We ran r2SCAN+rVV10 on C24H32CuN4O6 (space group P-1) and found that its μ_0M_s is 0.020 T. We ran DFT-r2SCAN on Cs2K4Zn2O5 (space group C2/m) and found that its me* at 2° from [10−1] is 0.39 m_0, its me*[010] is 0.45 m_0 and its me* at 3° from [101] is 0.55 m_0. When Ra6S5 (space group C2/m) is calculated with r2SCAN+rVV10, the Ra 6d partial density of states at the Fermi level per eV per Ra atom is 0.39 and the S 3p partial density of states at the Fermi level per eV per S atom is 0.047. We ran r2SCAN+rVV10 on Fr2B2S5 (space group Cmcm) and found that its energy above hull (E_hull) is 30 meV/atom, its theoretical density is 3.75 g/cm^3 and its formation enthalpy with spin-orbit coupling is -0.895 eV/atom.